We ran HSE06+D3(BJ) on GeSSe (space group P2$_1$/c) and found that its calculated band gap is 2.66 eV.
We ran PBEsol on Ba4LaNd3N4 (space group I4mm) and found that its density is 5.702 g/cm³, its mean distance to the nearest neighbour is 2.784 Å, its lattice constant a is 6.244 Å, its lattice constant c is 17.58 Å, its mean distance from La to its 4 nearest neighbours is 2.425 Å and its mean distance from Nd to its 4 nearest neighbours is 2.341 Å.